Calculated properties

| Formula | Symmetry | Method | Result |
|---|---|---|---|
| ScHf4Co5 | P4/mmm, tetragonal | r²SCAN | shear modulus 83.0 GPa; Young's modulus 208 GPa; Poisson ratio 0.25; density 11 g/cm³; hydrostatic bulk modulus 141 GPa; universal anisotropy index 0.01 |
| Co3MnSe4 | P-43m, cubic | r²SCAN | electron density of states mass 1.3 m_e; effective density of conduction states at 300 K 3.5e+19 per cm³; distance to the next conduction band of its spin 0.09 eV; hole mass 2.2 m_e; hole density of states mass 2.0 m_e; effective density of valence states at 300 K 6.9e+19 per cm³ |
| La2Co3CuAs4 | P-4m2 | r²SCAN | band centre from the Fermi level (filled shells, Cu 3d) -3.45 eV; electrons per atom (filled shells, As 4s) 1.5; band centre from the Fermi level (filled shells, As 4s) -11.65 eV; electrons per atom (filled shells, As 4p) 3.7; band centre from the Fermi level (filled shells, As 4p) -3.98 eV |
| LaCu2Sn2 | P4/nmm, tetragonal | r²SCAN | electrons per atom (filled shells, La 5d) 2.2; band centre from the Fermi level (filled shells, La 5d) -2.27 eV; electrons per atom (filled shells, La 4f) 0.2; band centre from the Fermi level (filled shells, La 4f) -1.58 eV; electrons per atom (filled shells, Cu 3d) 9.7; band centre from the Fermi level (filled shells, Cu 3d) -3.29 eV |